Within r²SCAN+rVV10, the point defect V_S⁰ in Ca5Te4S in R-3m is found to have a total magnetic moment difference (cell with one vacancy minus perfect cell) of 0.00 μ_B.
The point defect V_Si⁰ in SnGe2Si in I-42d was studied in r²SCAN, where its total magnetic moment difference (cell with one vacancy minus perfect cell) equals 0.00 μ_B.